{"compound": "C8H5NiS5", "space_group": "P21", "system": "at 3 GPa", "method": "DFT (PBEsol)", "theoretical band gap [eV]": 0.00}
{"compound": "Ir4PdSc5", "space_group": "No. 123", "method": "hybrid DFT (HSE06)", "theoretical band gap [eV]": 0.00}
{"compound": "Cd3PbTe4", "space_group": "Pm-3m", "method": "optB88-vdW", "theoretical band gap [eV]": 0.00}
{"compound": "Mg6SSe6Sn", "space_group": "No. 160", "method": "TM", "theoretical band gap [eV]": 1.05}
{"compound": "In4Sb2Se9", "space_group": "Cm", "system": "on the lattice of Bi4Sb2Se9", "method": "HSE06+D3(BJ)", "theoretical band gap [eV]": 0.60}
{"compound": "Al2AsCa4Ge2P", "space_group": "No. 6", "method": "r2SCANh", "theoretical band gap [eV]": 0.66}
{"compound": "I3In", "system": "two-dimensional crystal", "method": "GW (G₀W₀@r2SCAN)", "theoretical band gap [eV]": 4.14}
{"compound": "Mg3Pd12W", "space_group": "No. 123", "system": "at 12 GPa", "method": "hybrid DFT (HSE06)", "theoretical band gap [eV]": 0.00}
{"compound": "AgMoPd2", "space_group": "No. 123", "system": "at 16 GPa", "method": "hybrid DFT (HSE06)", "theoretical band gap [eV]": 0.00}
{"compound": "Ge2HfTaW2", "space_group": "No. 99", "method": "DFT (r2SCAN)", "theoretical band gap [eV]": 0.00}
{"compound": "CuNa5O2Te", "space_group": "No. 123", "method": "hybrid DFT (HSE06)", "theoretical band gap [eV]": 2.70}
{"compound": "AgCaFTe", "space_group": "No. 129", "system": "under uniaxial strain of -1% in the [001] direction", "method": "hybrid DFT (HSE06)", "theoretical band gap [eV]": 2.18}